Relaxed structures from a DFT study of Os on W's site at the 1/2⟨111⟩ 71° mixed dislocation in W (Im-3m)

They can include metastable forms and reference structures, such as a clean host or a free molecule. Learned potentials proposed many of the starting structures, and made any amorphous part.

The defect in the dipole's cell (OsW608), relaxed in PBEsol with the first 414 atoms held:
609
Lattice="37.532 0 -0.4553 1.2473 31.2353 0.4388 0 0 8.1959" pbc="T T T"
W 36.922 8.81 -0.157
W 33.022 10.916 -0.154
W 36.726 13.341 -0.213
W 25.342 1.913 -0.13
W 33.29 2.059 -0.055
W 29.279 4.149 -0.1
W 21.42 4.219 -0.142
W 37.208 4.397 -0.07
W 25.363 6.362 -0.116
W 33.159 6.452 -0.11
W 17.566 6.561 -0.118
W 29.231 8.595 -0.12
W 21.526 8.669 -0.101
W 25.385 10.83 -0.106
W 17.797 11.057 -0.054
W 21.614 13.177 -0.065
W 37.399 0.061 0.01
W 13.908 8.953 -0.039
W 6.756 9.249 0.12
W 10.371 11.446 0.058
W 6.653 13.708 0.131
W 2.994 11.273 0.212
W 22.564 31.059 0.244
W 3.523 6.744 0.343
W 3.838 2.419 0.469
W 7.911 0.322 0.568
W 7.907 4.784 0.565
W 15.943 0.062 0.672
W 20.04 2.066 0.737
W 11.978 2.424 0.666
W 35.546 11.012 0.735
W 27.98 1.911 0.811
W 24.043 4.155 0.781
W 31.907 4.207 0.823
W 16.131 4.413 0.751
W 27.957 6.356 0.797
W 20.171 6.474 0.792
W 35.771 6.537 0.798
W 12.288 6.76 0.789
W 24.091 8.611 0.802
W 31.803 8.641 0.783
W 16.423 8.842 0.838
W 27.934 10.818 0.79
W 20.313 10.959 0.836
W 35.968 2.169 0.872
W 12.826 11.303 0.92
W 16.62 13.393 0.892
W 16.709 17.959 0.935
W 9.076 9.259 1.008
W 9.16 13.718 0.997
W 12.926 15.843 0.955
W 9.161 18.182 1.005
W 5.337 20.39 1.029
W 12.977 20.359 0.983
W 16.852 22.491 0.982
W 9.16 22.655 1.008
W 13.052 24.835 1.013
W 5.264 24.85 1.003
W 17.036 26.93 1.043
W 9.16 27.111 1.008
W 5.193 29.272 0.968
W 13.122 29.267 1.047
W 5.451 11.428 1.072
W 1.678 13.475 1.123
W 5.385 15.907 1.051
W 1.912 8.925 1.174
W 2.36 4.516 1.311
W 6.277 6.861 1.318
W 2.561 0.18 1.399
W 6.558 2.53 1.437
W 10.575 0.283 1.526
W 14.682 2.297 1.61
W 10.719 4.663 1.593
W 22.698 1.971 1.667
W 30.627 1.967 1.747
W 26.66 4.128 1.707
W 18.784 4.309 1.671
W 34.549 4.293 1.742
W 22.768 6.404 1.702
W 30.556 6.389 1.712
W 14.949 6.658 1.708
W 26.66 8.584 1.707
W 18.968 8.748 1.732
W 34.368 8.715 1.682
W 30.483 10.849 1.685
W 22.843 10.88 1.731
W 11.452 9.096 1.848
W 15.3 11.17 1.795
W 19.111 13.28 1.779
W 15.421 15.735 1.838
W 7.911 11.514 1.931
W 11.654 13.638 1.864
W 7.902 15.95 1.929
W 11.69 18.141 1.892
W 15.507 20.279 1.878
W 7.886 20.421 1.924
W 4.017 22.598 1.932
W 11.729 22.629 1.912
W 15.649 24.765 1.923
W 7.863 24.883 1.917
W 3.912 27.032 1.891
W 11.777 27.084 1.933
W 7.839 29.327 1.903
W 4.376 9.074 2.019
W 4.16 13.613 1.998
W 4.102 18.114 1.963
W 15.78 29.173 1.978
W 19.877 31.177 2.043
W 0.517 11.131 2.072
W 0.861 6.637 2.158
W 35.952 31.177 2.249
W 5.245 0.282 2.342
W 1.129 2.289 2.257
W 5.096 4.655 2.27
W 9.261 2.533 2.429
W 13.256 0.18 2.469
W 17.369 2.176 2.541
W 9.531 6.867 2.54
W 36.726 13.341 2.519
W 25.342 1.913 2.602
W 29.279 4.149 2.632
W 21.42 4.219 2.59
W 13.451 4.529 2.555
W 25.363 6.362 2.616
W 33.159 6.452 2.622
W 17.566 6.561 2.614
W 29.231 8.595 2.612
W 21.526 8.669 2.631
W 36.922 8.81 2.575
W 25.385 10.83 2.626
W 33.022 10.916 2.578
W 37.399 0.061 2.742
W 33.29 2.059 2.677
W 37.208 4.397 2.662
W 13.908 8.953 2.693
W 17.797 11.057 2.678
W 21.614 13.177 2.667
W 14.137 13.515 2.74
W 17.91 15.619 2.723
W 10.371 11.446 2.79
W 10.42 15.925 2.807
W 14.206 18.062 2.78
W 6.628 18.173 2.849
W 18.023 20.182 2.768
W 10.435 20.409 2.82
W 6.588 22.644 2.835
W 14.294 22.57 2.815
W 18.254 24.677 2.832
W 2.66 24.786 2.824
W 10.456 24.877 2.831
W 6.541 27.09 2.815
W 2.529 29.18 2.769
W 10.478 29.326 2.844
W 6.756 9.249 2.852
W 2.994 11.273 2.944
W 6.653 13.708 2.863
W 2.88 15.809 2.904
W 2.798 20.323 2.869
W 14.401 27.02 2.856
W 18.451 29.062 2.905
W 22.564 31.059 2.976
W 3.523 6.744 3.075
W 3.838 2.419 3.201
W 7.911 0.322 3.3
W 7.907 4.784 3.297
W 15.943 0.062 3.404
W 11.978 2.424 3.398
W 27.98 1.911 3.543
W 20.04 2.066 3.469
W 24.043 4.155 3.513
W 16.131 4.413 3.483
W 27.957 6.356 3.529
W 20.171 6.474 3.524
W 35.771 6.537 3.53
W 12.288 6.76 3.521
W 24.091 8.611 3.534
W 31.803 8.641 3.515
W 27.934 10.818 3.522
W 35.546 11.012 3.467
W 35.968 2.169 3.604
W 31.907 4.207 3.555
W 16.423 8.842 3.57
W 20.313 10.959 3.568
W 16.62 13.393 3.624
W 9.076 9.259 3.741
W 12.826 11.303 3.652
W 9.16 13.718 3.729
W 12.926 15.843 3.687
W 16.709 17.959 3.667
W 9.161 18.182 3.737
W 12.977 20.359 3.715
W 16.852 22.491 3.714
W 9.16 22.655 3.74
W 13.052 24.835 3.745
W 5.264 24.85 3.735
W 9.16 27.111 3.74
W 5.193 29.272 3.7
W 5.451 11.428 3.804
W 5.385 15.907 3.783
W 5.337 20.39 3.761
W 17.036 26.93 3.775
W 13.122 29.267 3.779
W 1.912 8.925 3.906
W 1.678 13.475 3.855
W 2.36 4.516 4.043
W 6.277 6.861 4.05
W 2.561 0.18 4.131
W 6.558 2.53 4.169
W 10.576 0.283 4.258
W 14.682 2.297 4.342
W 10.719 4.663 4.325
W 22.698 1.971 4.399
W 26.66 4.128 4.439
W 18.784 4.309 4.403
W 22.768 6.404 4.434
W 30.556 6.389 4.444
W 14.949 6.658 4.44
W 26.66 8.584 4.439
W 34.368 8.715 4.414
W 30.483 10.849 4.417
W 30.627 1.967 4.479
W 34.549 4.293 4.474
W 18.968 8.748 4.464
W 22.843 10.88 4.463
W 15.3 11.17 4.526
W 19.111 13.28 4.511
W 11.452 9.096 4.58
W 11.655 13.638 4.596
W 15.421 15.735 4.57
W 11.69 18.141 4.624
W 15.507 20.279 4.61
W 11.729 22.629 4.644
W 7.863 24.883 4.649
W 3.912 27.032 4.623
W 7.839 29.327 4.635
W 7.911 11.514 4.663
W 4.16 13.613 4.73
W 7.902 15.95 4.661
W 4.102 18.114 4.695
W 7.886 20.421 4.656
W 4.017 22.598 4.664
W 15.649 24.765 4.655
W 11.777 27.084 4.665
W 15.78 29.173 4.71
W 4.376 9.074 4.751
W 0.517 11.131 4.804
W 19.877 31.177 4.775
W 0.861 6.637 4.89
W 1.129 2.289 4.989
W 5.096 4.655 5.002
W 35.952 31.177 4.981
W 5.245 0.282 5.074
W 13.256 0.18 5.201
W 9.261 2.533 5.161
W 25.342 1.913 5.334
W 17.369 2.176 5.273
W 21.42 4.219 5.322
W 13.451 4.529 5.287
W 25.363 6.362 5.348
W 17.566 6.561 5.346
W 9.53 6.866 5.272
W 29.231 8.595 5.344
W 36.922 8.81 5.307
W 33.022 10.916 5.31
W 36.726 13.341 5.251
W 33.29 2.059 5.409
W 29.279 4.149 5.364
W 37.207 4.397 5.394
W 33.159 6.452 5.354
W 21.526 8.669 5.363
W 13.908 8.953 5.425
W 25.385 10.83 5.358
W 17.797 11.057 5.41
W 21.614 13.177 5.399
W 37.399 0.061 5.474
W 10.371 11.446 5.522
W 14.137 13.515 5.472
W 17.91 15.619 5.455
W 10.42 15.925 5.539
W 14.206 18.062 5.511
W 18.023 20.182 5.5
W 14.294 22.57 5.547
W 6.541 27.09 5.547
W 2.529 29.18 5.501
W 6.756 9.249 5.584
W 6.653 13.708 5.595
W 2.88 15.809 5.636
W 6.628 18.173 5.581
W 2.798 20.323 5.601
W 10.435 20.409 5.552
W 6.588 22.644 5.567
W 18.254 24.677 5.564
W 2.66 24.786 5.556
W 10.456 24.877 5.563
W 14.401 27.02 5.588
W 18.451 29.062 5.637
W 10.478 29.326 5.576
W 2.994 11.273 5.676
W 22.564 31.059 5.708
W 3.523 6.744 5.807
W 3.838 2.419 5.933
W 7.911 0.322 6.032
W 7.907 4.784 6.029
W 15.943 0.062 6.136
W 11.978 2.424 6.13
W 20.04 2.066 6.201
W 24.043 4.155 6.245
W 16.131 4.413 6.215
W 31.803 8.641 6.246
W 35.546 11.012 6.199
W 27.98 1.911 6.275
W 35.968 2.169 6.336
W 31.907 4.207 6.287
W 27.957 6.356 6.261
W 20.171 6.474 6.256
W 35.771 6.537 6.262
W 12.288 6.76 6.253
W 24.091 8.611 6.266
W 16.423 8.842 6.302
W 27.934 10.818 6.254
W 20.313 10.959 6.3
W 12.826 11.303 6.384
W 16.62 13.393 6.356
W 12.926 15.843 6.419
W 16.709 17.959 6.399
W 12.977 20.359 6.447
W 16.852 22.491 6.446
W 5.193 29.272 6.432
W 9.076 9.26 6.472
W 5.451 11.428 6.536
W 9.16 13.718 6.46
W 5.385 15.907 6.515
W 9.161 18.182 6.469
W 5.337 20.39 6.493
W 9.16 22.655 6.472
W 13.052 24.835 6.477
W 5.264 24.85 6.467
W 17.036 26.93 6.507
W 9.16 27.111 6.472
W 13.122 29.267 6.511
W 1.912 8.925 6.638
W 1.678 13.475 6.587
W 2.36 4.516 6.775
W 6.277 6.861 6.782
W 2.561 0.18 6.863
W 6.558 2.53 6.901
W 10.575 0.283 6.99
W 22.698 1.971 7.132
W 14.682 2.297 7.074
W 18.784 4.309 7.135
W 10.719 4.663 7.057
W 34.368 8.715 7.146
W 30.483 10.849 7.149
W 30.627 1.967 7.211
W 26.66 4.128 7.171
W 34.549 4.293 7.206
W 22.768 6.404 7.166
W 30.556 6.389 7.176
W 14.949 6.658 7.172
W 26.66 8.584 7.171
W 18.968 8.748 7.196
W 22.843 10.88 7.195
W 19.111 13.28 7.243
W 11.452 9.096 7.312
W 15.3 11.17 7.259
W 11.654 13.638 7.328
W 15.421 15.735 7.302
W 15.507 20.279 7.342
W 7.911 11.514 7.395
W 7.902 15.95 7.393
W 4.102 18.114 7.427
W 11.69 18.141 7.356
W 7.886 20.421 7.388
W 4.017 22.598 7.396
W 11.729 22.629 7.376
W 15.649 24.765 7.387
W 7.863 24.883 7.381
W 3.912 27.032 7.355
W 11.777 27.084 7.397
W 15.78 29.173 7.442
W 7.839 29.327 7.367
W 4.376 9.074 7.483
W 0.517 11.131 7.536
W 4.16 13.613 7.462
W 19.877 31.177 7.507
W 0.861 6.637 7.622
W 1.129 2.289 7.721
W 5.096 4.655 7.734
W 35.952 31.177 7.713
W 5.245 0.282 7.806
W 13.256 0.18 7.933
W 9.261 2.532 7.893
W 17.369 2.176 8.005
W 13.451 4.529 8.019
W 9.531 6.866 8.004
W 14.137 13.515 8.204
W 17.91 15.619 8.187
W 14.206 18.062 8.244
W 18.023 20.182 8.232
W 2.529 29.18 8.234
W 10.42 15.925 8.271
W 6.628 18.173 8.313
W 2.798 20.323 8.333
W 10.435 20.409 8.284
W 6.588 22.644 8.299
W 14.294 22.57 8.279
W 18.254 24.677 8.296
W 2.66 24.786 8.288
W 10.456 24.877 8.295
W 14.401 27.02 8.32
W 6.541 27.09 8.279
W 10.478 29.326 8.308
W 2.88 15.809 8.368
W 18.451 29.062 8.369
W 29.191 13.066 -0.134
W 26.24 24.384 0.164
W 22.364 26.713 0.157
W 26.555 28.708 0.28
W 30.7 26.562 0.429
W 30.572 30.954 0.37
W 34.685 28.946 0.456
W 35.307 20.106 0.646
W 34.953 24.603 0.556
W 35.434 15.553 0.69
W 31.663 17.625 0.716
W 31.455 22.164 0.71
W 24.131 13.101 0.823
W 31.718 13.124 0.752
W 27.918 15.29 0.788
W 27.915 19.718 0.794
W 20.401 15.506 0.876
W 24.169 17.609 0.851
W 20.525 20.072 0.92
W 24.386 22.153 0.868
W 1.451 22.524 1.033
W 20.868 24.581 1.005
W 1.269 26.945 0.972
W 1.591 18.018 1.079
W 25.089 26.583 1.116
W 21.135 28.944 1.103
W 25.244 30.957 1.186
W 29.255 28.702 1.269
W 33.256 31.057 1.315
W 29.511 24.336 1.357
W 33.447 26.716 1.399
W 37.381 29.069 1.386
W 37.807 20.227 1.525
W 33.914 22.313 1.548
W 37.579 24.702 1.461
W 34.23 13.22 1.636
W 37.921 15.684 1.57
W 34.144 17.761 1.592
W 30.376 19.807 1.64
W 26.658 13.058 1.711
W 30.436 15.33 1.664
W 26.659 17.52 1.723
W 26.775 21.991 1.687
W 22.895 15.399 1.76
W 19.203 17.848 1.822
W 23.004 19.943 1.795
W 19.4 22.396 1.876
W 23.521 24.481 1.924
W 19.687 26.826 1.962
W 23.838 28.818 2.046
W 27.903 26.444 2.135
W 27.909 30.915 2.143
W 31.973 28.813 2.24
W 36.139 26.84 2.329
W 36.429 22.429 2.419
W 32.284 24.492 2.37
W 32.941 15.427 2.542
W 36.628 17.897 2.473
W 32.83 19.963 2.506
W 29.191 13.065 2.597
W 25.401 15.318 2.642
W 29.168 17.532 2.585
W 29.084 21.972 2.593
W 21.688 17.729 2.707
W 25.461 19.806 2.656
W 21.918 22.289 2.755
W 26.271 24.368 2.89
W 22.364 26.712 2.89
W 26.556 28.706 3.011
W 30.572 30.954 3.101
W 30.704 26.569 3.162
W 34.685 28.946 3.187
W 34.954 24.602 3.289
W 35.433 15.553 3.422
W 31.661 17.627 3.448
W 35.305 20.107 3.378
W 31.448 22.156 3.438
W 31.717 13.125 3.484
W 27.918 15.29 3.521
W 27.918 19.73 3.52
W 24.13 13.1 3.555
W 20.401 15.506 3.608
W 24.17 17.608 3.585
W 24.385 22.151 3.597
W 20.525 20.072 3.652
W 20.868 24.581 3.738
W 1.269 26.945 3.704
W 1.591 18.018 3.811
W 1.452 22.524 3.765
W 25.095 26.578 3.845
W 21.136 28.944 3.835
W 25.244 30.957 3.918
W 29.257 28.703 4.003
W 33.256 31.055 4.047
W 29.516 24.371 4.104
W 33.45 26.717 4.132
W 37.381 29.069 4.118
W 37.578 24.702 4.193
W 37.921 15.684 4.302
W 34.145 17.76 4.324
W 37.806 20.227 4.257
W 33.905 22.312 4.282
W 26.659 13.059 4.442
W 34.23 13.22 4.368
W 30.436 15.329 4.394
W 30.375 19.806 4.38
W 26.766 21.985 4.435
W 22.895 15.4 4.492
W 26.664 17.53 4.455
W 23.003 19.945 4.528
W 19.203 17.848 4.554
W 19.401 22.397 4.609
W 23.526 24.48 4.655
W 19.688 26.827 4.694
W 23.838 28.817 4.777
W 27.899 26.455 4.865
W 27.909 30.915 4.875
W 31.972 28.811 4.972
W 32.283 24.489 5.102
W 36.139 26.84 5.061
W 36.628 17.897 5.205
W 32.828 19.963 5.24
W 36.43 22.429 5.151
W 29.191 13.065 5.33
W 32.941 15.428 5.274
W 29.169 17.535 5.321
W 29.082 21.982 5.328
W 25.401 15.317 5.374
W 21.687 17.729 5.439
W 25.46 19.809 5.394
W 21.923 22.291 5.487
W 26.277 24.375 5.625
W 22.365 26.712 5.62
W 26.555 28.707 5.743
W 30.573 30.954 5.833
W 30.709 26.57 5.901
W 34.686 28.947 5.919
W 34.952 24.601 6.021
W 35.305 20.106 6.109
W 31.718 13.123 6.215
W 35.434 15.552 6.154
W 31.668 17.615 6.18
W 31.443 22.157 6.184
W 24.13 13.1 6.286
W 27.918 15.291 6.251
W 20.401 15.506 6.34
W 24.17 17.609 6.316
W 27.916 19.729 6.257
W 24.394 22.156 6.337
W 20.525 20.073 6.384
W 1.269 26.945 6.436
W 1.592 18.018 6.543
W 1.451 22.524 6.497
W 20.869 24.581 6.469
W 25.092 26.582 6.576
W 21.136 28.944 6.567
W 29.255 28.704 6.735
W 25.244 30.958 6.65
W 29.468 24.363 6.829
W 33.255 31.055 6.779
W 37.578 24.702 6.925
W 33.449 26.716 6.865
W 37.381 29.069 6.85
W 37.921 15.684 7.034
W 37.807 20.227 6.989
W 33.909 22.311 7.012
W 34.229 13.221 7.1
W 30.435 15.329 7.128
W 34.146 17.762 7.057
W 30.377 19.806 7.108
W 26.658 13.058 7.174
W 22.895 15.4 7.224
W 26.663 17.527 7.186
W 26.792 22.018 7.179
W 19.203 17.848 7.286
W 23.003 19.944 7.259
W 19.401 22.396 7.34
W 23.52 24.483 7.385
W 19.687 26.827 7.426
W 23.838 28.818 7.509
W 27.895 26.446 7.601
W 27.908 30.916 7.607
W 31.975 28.815 7.706
W 32.279 24.484 7.834
W 36.139 26.841 7.793
W 36.629 17.896 7.937
W 36.431 22.429 7.882
W 32.942 15.425 8.007
W 29.17 17.531 8.049
W 32.828 19.964 7.972
W 25.4 15.317 8.105
W 25.465 19.812 8.119
Os 29.103 21.931 8.055
W 21.687 17.729 8.17
W 21.919 22.289 8.219
